Calculated properties

1. Ba₂PCl [#166]: DD-r2SCANH with spin-orbit coupling excess of the least direct gap over the band gap by DD-r2SCANH 0.00 eV
2. BaMgMo₂O₈ [#164]: DD-r2SCANH with spin-orbit coupling excess of the least direct gap over the band gap by DD-r2SCANH 0.06 eV